First-principles data

1. a-InGaZnO4 cooled at a rate of 270 × 10¹² K/s, Ga atom (bonded to 5 O at 1.81 to 2.12 Å), undefected host, quenched structure no. 5: r2SCAN with semicore states (remark: such values missed their lab check; a learned potential made the glass) quadrupole coupling C_Q of ⁷¹Ga -24.1 MHz